First-principles data

We ran DFT (r2SCAN) on an O vacancy (charge +1; the missing O was bonded to 2 Ga and 1 Zn; nearest metals Ga at 1.9 Å, Zn at 2.5 Å, Zn at 2.9 Å, Ga at 3.2 Å and Ga at 3.5 Å) in amorphous GaZnO_x (Ga/Zn = 2/1) (remark: not checked against measurements; a learned potential made the glass; this form is never the stable one in HSE06) and found that its standard deviation of the whole ESR pattern from In, Ga and H hyperfine splittings is 111.3 mT, its standard deviation of the whole ESR pattern from In, Ga and H hyperfine splittings (without the nucleus that adds most) is 10.8 mT and its participation ratio of the spin (as a share of a cell of about 170 atoms) is 0.027.

We ran DFT (r2SCAN) on an O vacancy holding one H (charge 0; as H on metal; the missing O was bonded to 1 In, 1 Ga and 1 Zn; nearest metals Ga at 2.0 Å, In at 2.1 Å, Zn at 2.5 Å, Zn at 3.3 Å and Zn at 3.7 Å) in amorphous In-Ga-Zn oxide (In:Ga:Zn = 5:1:6) (remark: not checked against measurements; a learned potential made the glass; it may ionize in a larger cell; this form is never the stable one in HSE06) and found that its standard deviation of the whole ESR pattern from In, Ga and H hyperfine splittings is 524.0 mT, its standard deviation of the whole ESR pattern from In, Ga and H hyperfine splittings (without the nucleus that adds most) is 12.7 mT and its participation ratio of the spin (as a share of a cell of about 160 atoms) is 0.037.

When an O vacancy with one H 2.0 Å away (charge 0; as H on metal; the missing O was bonded to 1 In, 1 Ga and 1 Zn; the metals nearest to the vacant site are Ga at 1.7 Å, In at 2.3 Å, Zn at 2.6 Å, Zn at 2.9 Å and Ga at 3.4 Å) in amorphous indium gallium zinc oxide with an atomic ratio of In:Ga:Zn = 2:1:1 is calculated with DFT (r2SCAN) (remark: not checked against measurements; a learned potential made the glass; this form is never the stable one in HSE06), the standard deviation of the whole ESR pattern from In, Ga and H hyperfine splittings is 102.7 mT, the standard deviation of the whole ESR pattern from In, Ga and H hyperfine splittings (without the nucleus that adds most) is 15.1 mT and the participation ratio of the spin (as a share of a cell of about 170 atoms) is 0.029.

When an O vacancy holding one H (charge 0; as H on metal; the missing O was bonded to 1 In, 1 Ga and 1 Zn; nearest metals Ga at 1.7 Å, Zn at 2.2 Å, In at 2.6 Å, Zn at 3.1 Å and Zn at 3.5 Å) in a-InGaZnO4 (low density, 5.53 g/cc) is calculated with HSE06 on r2SCAN geometries (remark: not checked against measurements; a learned potential made the glass; this form is never the stable one in HSE06), the standard deviation of the whole ESR pattern from In, Ga and H hyperfine splittings is 683.6 mT, the standard deviation of the whole ESR pattern from In, Ga and H hyperfine splittings (without the nucleus that adds most) is 20.4 mT and the participation ratio of the spin (as a share of a cell of about 170 atoms) is 0.022.